Simulation summary

Formula, Space group, Case, Functional, Result
Mg₂TiGeO₆, R3, +0.8% equibiaxial strain in (0001), MACE-MPA-0 (machine-learned potential), "E_strain 1.612 meV per atom; average in-plane normal stress (+ tensile, − compressive) 3.101 GPa"
Re₂Cr, P3̄m1, -1.2% equibiaxial strain in (101̄0), GGA-PBE, volume 14 Å3/atom
SrHF, F4̄3m, -, GW (G0W0 from PBE), theoretical electronic band gap 7.5 eV
wurtzite GaSb, -, -, PBE+D3(BJ), lowest q = 0 optical phonon frequency ν_opt (minus sign if imaginary) 34.41 cm^-1